Relaxed structures from a DFT study of an NbOI2-type monolayer of NbOFCl (Cl and F on alternate bridges, with the metals paired across Cl)

They can include metastable forms, forms that only their symmetry keeps from distorting, and reference structures, such as a clean host or a free molecule. Many lattices were held, and may come from another functional.

A free-standing sheet (2 Cl, 2 F, 2 Nb and 2 O atoms), relaxed in r2SCAN+rVV10 with the lattice free:
8
Lattice="3.8546 0 0 0 6.2274 0 0 0 18" pbc="T T F"
Cl 0.03 0 7.052
F 3.853 3.114 7.716
Nb 0.136 1.455 9
O 1.959 1.542 9
O 1.959 4.686 9
Nb 0.136 4.772 9
F 3.853 3.114 10.284
Cl 0.03 0 10.948

A free-standing sheet (2 Cl, 2 F, 2 Nb and 2 O atoms), relaxed in r2SCAN+rVV10:
8
Lattice="3.8546 0 0 0 6.2274 0 0 0 18" pbc="T T F"
Cl 0.049 0 7.052
F 0.049 3.114 7.712
Nb 0.049 1.455 9
O 1.976 1.541 9
O 1.976 4.687 9
Nb 0.049 4.773 9
F 0.049 3.114 10.288
Cl 0.049 0 10.948

A free-standing sheet (2 Cl, 2 F, 2 Nb and 2 O atoms), relaxed in r2SCAN+rVV10:
8
Lattice="3.8546 0 0 0 6.2274 0 0 0 18" pbc="T T F"
Cl 0.03 0 7.085
F 3.853 3.114 7.75
Nb 0.137 1.455 9.033
O 1.959 1.542 9.031
O 1.959 4.686 9.034
Nb 0.136 4.772 9.033
F 3.853 3.113 10.316
Cl 0.03 0 10.981

A free-standing sheet (2 Cl, 2 F, 2 Nb and 2 O atoms), relaxed in r2SCAN+rVV10:
8
Lattice="3.8546 0 0 0 6.2274 0 0 0 18" pbc="T T F"
Cl 0.049 0 7.051
F 0.049 3.114 7.722
O 1.948 1.526 9
Nb 3.769 1.452 9
O 2.004 4.701 9
Nb 0.184 4.775 9
F 0.049 3.114 10.278
Cl 0.049 0 10.949

A free-standing sheet (2 Cl, 2 F, 2 Nb and 2 O atoms), relaxed in r2SCAN+rVV10 with the lattice free:
8
Lattice="3.8239 0 0 0 6.2369 0 0 0 18" pbc="T T F"
Cl 0.049 0 7.052
F 0.049 3.118 7.712
Nb 0.049 1.456 9
O 1.961 1.559 9
O 1.961 4.678 9
Nb 0.049 4.781 9
F 0.049 3.118 10.288
Cl 0.049 0 10.948

A free-standing sheet (2 Cl, 2 F, 2 Nb and 2 O atoms), relaxed in r2SCAN+rVV10 with the lattice free:
8
Lattice="3.8778 0.0619 0 0.1 6.2101 0 0 0 18" pbc="T T F"
Cl 0.049 0.001 7.048
F 0.099 3.106 7.726
O 1.974 1.544 9
Nb 3.779 1.511 9
O 2.102 4.73 9
Nb 0.297 4.762 9
F 0.099 3.106 10.274
Cl 0.049 0.001 10.952

A free-standing sheet (2 Cl, 2 F, 2 Nb and 2 O atoms), relaxed in r2SCAN+rVV10 with the lattice free:
8
Lattice="3.86 0 0 0 6.2369 0 0 0 18" pbc="T T F"
Cl 0.006 3.118 7.226
F 3.852 0 7.426
Nb 0.156 1.355 9
O 1.971 1.423 9
O 1.971 4.813 9
Nb 0.156 4.882 9
F 3.852 0 10.574
Cl 0.006 3.118 10.774

A free-standing sheet (2 Cl, 2 F, 2 Nb and 2 O atoms), relaxed in r2SCAN+rVV10 while held at one point of the path of reversal:
8
Lattice="3.8546 0 0 0 6.2274 0 0 0 18" pbc="T T F"
Cl 0.049 0 7.084
F 0.049 3.114 7.756
O 1.948 1.527 9.031
Nb 3.769 1.452 9.033
O 2.004 4.701 9.034
Nb 0.184 4.775 9.033
F 0.049 3.113 10.31
Cl 0.049 0 10.982

A free-standing sheet (4 Cl, 4 F, 4 Nb and 4 O atoms), relaxed in r2SCAN+rVV10:
16
Lattice="3.8546 0 0 0 12.4548 0 0 0 18" pbc="T T F"
Cl 3.837 0 7.053
Cl 0.115 6.227 7.053
F 0.049 3.114 7.72
F 0.049 9.341 7.72
O 1.909 1.541 9
Nb 3.723 1.457 9
O 2.044 4.686 9
Nb 0.23 4.771 9
Nb 0.23 7.684 9
O 2.044 7.768 9
O 1.909 10.914 9
Nb 3.723 10.998 9
F 0.049 3.114 10.28
F 0.049 9.341 10.28
Cl 3.837 0 10.947
Cl 0.115 6.227 10.947

A free-standing sheet (4 Cl, 4 F, 4 Nb and 4 O atoms), relaxed in r2SCAN+rVV10:
16
Lattice="3.8546 0 0 0 12.4548 0 0 0 18" pbc="T T F"
Cl 0.03 0 7.052
Cl 0.03 6.227 7.052
F 3.853 3.114 7.716
F 3.853 9.341 7.716
Nb 0.136 1.455 9
O 1.959 1.542 9
O 1.959 4.686 9
Nb 0.136 4.772 9
Nb 0.136 7.683 9
O 1.959 7.769 9
O 1.959 10.913 9
Nb 0.136 11 9
F 3.853 3.114 10.284
F 3.853 9.341 10.284
Cl 0.03 0 10.948
Cl 0.03 6.227 10.948

A free-standing sheet (2 Cl, 2 F, 2 Nb and 2 O atoms), relaxed in r2SCAN with the lattice free:
8
Lattice="3.8676 0 0 0 6.2494 0 0 0 18" pbc="T T F"
Cl 0.029 0 7.053
F 3.862 3.125 7.722
Nb 0.146 1.46 9
O 1.961 1.539 9
O 1.961 4.71 9
Nb 0.146 4.789 9
F 3.862 3.125 10.278
Cl 0.029 0 10.947

A free-standing sheet (2 Cl, 2 F, 2 Nb and 2 O atoms), relaxed in r2SCAN:
8
Lattice="3.8676 0 0 0 6.2494 0 0 0 18" pbc="T T F"
Cl 0.049 0 7.053
F 0.049 3.125 7.717
Nb 0.049 1.459 9
O 1.983 1.538 9
O 1.983 4.712 9
Nb 0.049 4.79 9
F 0.049 3.125 10.283
Cl 0.049 0 10.947

A free-standing sheet (2 Cl, 2 F, 2 Nb and 2 O atoms), relaxed in r2SCAN:
8
Lattice="3.8676 0 0 0 6.2494 0 0 0 18" pbc="T T F"
Cl 0.029 0 7.086
F 3.861 3.125 7.755
Nb 0.146 1.46 9.033
O 1.962 1.539 9.032
O 1.961 4.71 9.033
Nb 0.146 4.79 9.033
F 3.861 3.124 10.31
Cl 0.03 0 10.98

A free-standing sheet (2 Cl, 2 F, 2 Nb and 2 O atoms), relaxed in r2SCAN:
8
Lattice="3.8676 0 0 0 6.2494 0 0 0 18" pbc="T T F"
Cl 0.049 0 7.052
F 0.049 3.125 7.729
O 1.956 1.521 9
Nb 3.77 1.457 9
O 2.01 4.728 9
Nb 0.196 4.793 9
F 0.049 3.125 10.271
Cl 0.049 0 10.948

A free-standing sheet (2 Cl, 2 F, 2 Nb and 2 O atoms), relaxed in r2SCAN with the lattice free:
8
Lattice="3.8292 0 0 0 6.2613 0 0 0 18" pbc="T T F"
Cl 0.049 0 7.054
F 0.049 3.131 7.717
Nb 0.049 1.462 9
O 1.963 1.558 9
O 1.963 4.704 9
Nb 0.049 4.8 9
F 0.049 3.131 10.283
Cl 0.049 0 10.946

A free-standing sheet (2 Cl, 2 F, 2 Nb and 2 O atoms), relaxed in r2SCAN with the lattice free:
8
Lattice="3.8901 0.0636 0 0.103 6.2317 0 0 0 18" pbc="T T F"
Cl 0.049 0.001 7.049
F 0.101 3.117 7.732
O 1.985 1.543 9
Nb 3.785 1.518 9
Nb 0.307 4.779 9
O 2.107 4.754 9
F 0.101 3.117 10.268
Cl 0.049 0.001 10.951

A free-standing sheet (2 Cl, 2 F, 2 Nb and 2 O atoms), relaxed in r2SCAN with the lattice free:
8
Lattice="3.8716 0 0 0 6.2723 0 0 0 18" pbc="T T F"
Cl 0.004 3.136 7.236
F 3.862 0 7.427
Nb 0.165 1.357 9
O 1.974 1.424 9
O 1.974 4.848 9
Nb 0.165 4.915 9
F 3.862 0 10.573
Cl 0.004 3.136 10.764

A free-standing sheet (2 Cl, 2 F, 2 Nb and 2 O atoms), relaxed in r2SCAN while held at one point of the path of reversal:
8
Lattice="3.8676 0 0 0 6.2494 0 0 0 18" pbc="T T F"
Cl 0.049 6.249 7.085
F 0.05 3.125 7.762
O 1.956 1.521 9.031
Nb 3.77 1.457 9.033
O 2.009 4.728 9.035
Nb 0.196 4.793 9.033
F 0.049 3.125 10.303
Cl 0.049 0.001 10.981

A free-standing sheet (4 Cl, 4 F, 4 Nb and 4 O atoms), relaxed in r2SCAN:
16
Lattice="3.8676 0 0 0 12.4988 0 0 0 18" pbc="T T F"
Cl 3.847 0 7.054
Cl 0.12 6.249 7.054
F 0.049 3.125 7.725
F 0.049 9.374 7.725
O 1.915 1.539 9
Nb 3.723 1.462 9
O 2.051 4.71 9
Nb 0.243 4.788 9
Nb 0.243 7.711 9
O 2.051 7.788 9
O 1.915 10.96 9
Nb 3.723 11.037 9
F 0.049 3.125 10.275
F 0.049 9.374 10.275
Cl 3.847 0 10.946
Cl 0.12 6.249 10.946

A free-standing sheet (4 Cl, 4 F, 4 Nb and 4 O atoms), relaxed in r2SCAN:
16
Lattice="3.8676 0 0 0 12.4988 0 0 0 18" pbc="T T F"
Cl 0.029 0 7.053
Cl 0.029 6.249 7.053
F 3.862 3.125 7.722
F 3.862 9.374 7.722
Nb 0.146 1.46 9
O 1.961 1.539 9
O 1.961 4.71 9
Nb 0.146 4.789 9
Nb 0.146 7.709 9
O 1.961 7.788 9
Nb 0.146 11.039 9
O 1.961 10.96 9
F 3.862 3.125 10.278
F 3.862 9.374 10.278
Cl 0.029 0 10.947
Cl 0.029 6.249 10.947

A free-standing sheet (2 Cl, 2 F, 2 Nb and 2 O atoms), relaxed in PBEsol with the lattice free:
8
Lattice="3.8581 0 0 0 6.2253 0 0 0 18" pbc="T T F"
Cl 0.032 0 7.075
F 3.853 3.113 7.719
Nb 0.136 1.458 9
O 1.962 1.531 9
O 1.962 4.695 9
Nb 0.136 4.767 9
F 3.853 3.113 10.281
Cl 0.032 0 10.925

A free-standing sheet (2 Cl, 2 F, 2 Nb and 2 O atoms), relaxed in PBEsol:
8
Lattice="3.8581 0 0 0 6.2253 0 0 0 18" pbc="T T F"
Cl 0.049 0 7.075
F 0.049 3.113 7.715
Nb 0.049 1.457 9
O 1.978 1.532 9
O 1.978 4.694 9
Nb 0.049 4.768 9
F 0.049 3.113 10.285
Cl 0.049 0 10.925

A free-standing sheet (2 Cl, 2 F, 2 Nb and 2 O atoms), relaxed in PBEsol:
8
Lattice="3.8581 0 0 0 6.2253 0 0 0 18" pbc="T T F"
Cl 0.032 -0.001 7.108
F 3.853 3.114 7.752
Nb 0.137 1.458 9.033
O 1.962 1.531 9.03
O 1.962 4.694 9.035
Nb 0.136 4.767 9.033
F 3.853 3.112 10.314
Cl 0.032 0.001 10.957

A free-standing sheet (2 Cl, 2 F, 2 Nb and 2 O atoms), relaxed in PBEsol:
8
Lattice="3.8581 0 0 0 6.2253 0 0 0 18" pbc="T T F"
Cl 0.049 0 7.074
F 0.049 3.113 7.726
O 1.949 1.514 9
Nb 3.772 1.455 9
O 2.008 4.711 9
Nb 0.184 4.771 9
F 0.049 3.113 10.274
Cl 0.049 0 10.926

A free-standing sheet (2 Cl, 2 F, 2 Nb and 2 O atoms), relaxed in PBEsol with the lattice free:
8
Lattice="3.8276 0 0 0 6.2361 0 0 0 18" pbc="T T F"
Cl 0.049 0 7.076
F 0.049 3.118 7.715
Nb 0.049 1.459 9
O 1.962 1.55 9
O 1.962 4.686 9
Nb 0.049 4.777 9
F 0.049 3.118 10.285
Cl 0.049 0 10.924

A free-standing sheet (2 Cl, 2 F, 2 Nb and 2 O atoms), relaxed in PBEsol with the lattice free:
8
Lattice="3.8778 0.0561 0 0.0904 6.2127 0 0 0 18" pbc="T T F"
Cl 0.049 0.001 7.073
F 0.095 3.107 7.729
O 1.973 1.532 9
Nb 3.782 1.509 9
O 2.094 4.738 9
Nb 0.285 4.761 9
F 0.095 3.107 10.271
Cl 0.049 0.001 10.927

A free-standing sheet (2 Cl, 2 F, 2 Nb and 2 O atoms), relaxed in PBEsol with the lattice free:
8
Lattice="3.8618 0 0 0 6.1983 0 0 0 18" pbc="T T F"
Cl 0.004 3.099 7.232
F 3.853 0 7.435
Nb 0.157 1.358 9
O 1.975 1.425 9
Nb 0.157 4.84 9
O 1.975 4.773 9
F 3.853 0 10.565
Cl 0.004 3.099 10.768

A free-standing sheet (2 Cl, 2 F, 2 Nb and 2 O atoms), relaxed in PBEsol while held at one point of the path of reversal:
8
Lattice="3.8581 0 0 0 6.2253 0 0 0 18" pbc="T T F"
Cl 0.05 6.225 7.107
F 0.049 3.114 7.758
O 1.948 1.515 9.029
Nb 3.773 1.455 9.033
O 2.007 4.71 9.036
Nb 0.184 4.771 9.033
F 0.05 3.112 10.307
Cl 0.048 0.001 10.959

A free-standing sheet (4 Cl, 4 F, 4 Nb and 4 O atoms), relaxed in PBEsol:
16
Lattice="3.8581 0 0 0 12.4507 0 0 0 18" pbc="T T F"
Cl 3.841 0 7.076
Cl 0.115 6.225 7.076
F 0.049 3.113 7.723
F 0.049 9.338 7.723
O 1.911 1.53 9
Nb 3.73 1.459 9
O 2.045 4.695 9
Nb 0.226 4.767 9
Nb 0.226 7.684 9
O 2.045 7.755 9
O 1.911 10.921 9
Nb 3.73 10.992 9
F 0.049 3.113 10.277
F 0.049 9.338 10.277
Cl 3.841 0 10.924
Cl 0.115 6.225 10.924

A free-standing sheet (4 Cl, 4 F, 4 Nb and 4 O atoms), relaxed in PBEsol:
16
Lattice="3.8581 0 0 0 12.4507 0 0 0 18" pbc="T T F"
Cl 0.032 0 7.075
Cl 0.032 6.225 7.075
F 3.853 3.113 7.719
F 3.853 9.338 7.719
Nb 0.136 1.458 9
O 1.962 1.531 9
O 1.962 4.695 9
Nb 0.136 4.767 9
Nb 0.136 7.683 9
O 1.962 7.756 9
O 1.962 10.92 9
Nb 0.136 10.993 9
F 3.853 3.113 10.281
F 3.853 9.338 10.281
Cl 0.032 0 10.925
Cl 0.032 6.225 10.925

A free-standing sheet (2 Cl, 2 F, 2 Nb and 2 O atoms), relaxed in LDA:
8
Lattice="3.8086 0 0 0 6.1845 0 0 0 18" pbc="T T F"
Cl 0.048 0 7.089
F 0.048 3.092 7.725
Nb 0.048 1.451 9
O 1.953 1.554 9
O 1.953 4.631 9
Nb 0.048 4.734 9
F 0.048 3.092 10.275
Cl 0.048 0 10.911

A free-standing sheet (2 Cl, 2 F, 2 Nb and 2 O atoms), relaxed in LDA:
8
Lattice="3.8086 0 0 0 6.1845 0 0 0 18" pbc="T T F"
Cl 0.053 0.017 7.121
F 0.045 3.074 7.76
Nb 0.101 1.45 9.034
O 1.937 4.639 8.957
Nb 3.806 4.734 9.032
O 1.968 1.545 9.109
F 0.051 3.11 10.306
Cl 0.043 6.167 10.944

A free-standing sheet (2 Cl, 2 F, 2 Nb and 2 O atoms), relaxed in LDA:
8
Lattice="3.8086 0 0 0 6.1845 0 0 0 18" pbc="T T F"
Cl 0.048 0 7.089
F 0.048 3.092 7.726
Nb 3.803 1.45 9
O 1.937 1.551 9
O 1.968 4.633 9
Nb 0.102 4.734 9
F 0.048 3.092 10.274
Cl 0.048 0 10.911

A free-standing sheet (2 Cl, 2 F, 2 Nb and 2 O atoms), relaxed in LDA with the lattice free:
8
Lattice="3.8066 0 0 0 6.1853 0 0 0 18" pbc="T T F"
Cl 0.048 0 7.089
F 0.048 3.093 7.725
Nb 0.048 1.451 9
O 1.952 1.555 9
O 1.952 4.63 9
Nb 0.048 4.735 9
F 0.048 3.093 10.275
Cl 0.048 0 10.911

A free-standing sheet (2 Cl, 2 F, 2 Nb and 2 O atoms), relaxed in LDA with the lattice free:
8
Lattice="3.8331 0.0413 0 0.0666 6.1732 0 0 0 18" pbc="T T F"
Cl 0.049 0.001 7.087
F 0.082 3.087 7.734
O 1.943 1.541 9
Nb 3.773 1.489 9
Nb 0.225 4.727 9
O 2.054 4.675 9
F 0.082 3.087 10.266
Cl 0.049 0.001 10.913

A free-standing sheet (2 Cl, 2 F, 2 Nb and 2 O atoms), relaxed in LDA with the lattice free:
8
Lattice="3.8234 0 0 0 6.1243 0 0 0 18" pbc="T T F"
Cl 0.017 3.062 7.229
F 0.002 0 7.445
Nb 0.124 1.351 9
O 1.964 1.414 9
O 1.964 4.711 9
Nb 0.124 4.774 9
F 0.002 0 10.555
Cl 0.017 3.062 10.771

A free-standing sheet (4 Cl, 4 F, 4 Nb and 4 O atoms), loosely relaxed in r2SCAN+rVV10:
16
Lattice="7.7092 0 0 0 6.2274 0 0 0 18" pbc="T T F"
Cl 0.039 6.208 7.05
Cl 3.866 6.206 7.05
F 0.036 3.093 7.723
F 3.869 3.093 7.724
Nb 0.161 1.432 9.001
Nb 4.016 1.432 8.999
O 1.981 1.506 9.015
O 5.836 1.507 8.986
O 1.924 4.68 9.013
O 5.779 4.68 8.985
Nb 3.745 4.754 9.001
Nb 7.599 4.755 8.998
F 0.015 3.093 10.276
F 3.89 3.093 10.277
Cl 0.011 6.206 10.95
Cl 3.894 6.207 10.95
